Simulation summary

formula & case & functional & ΔE relative to R3m [meV per atom] \\
\hline
moissanite-6H (SiC) & initialized in form 2 of P63mc & PET-OMAD-S (machine-learned potential) & 0.29 \\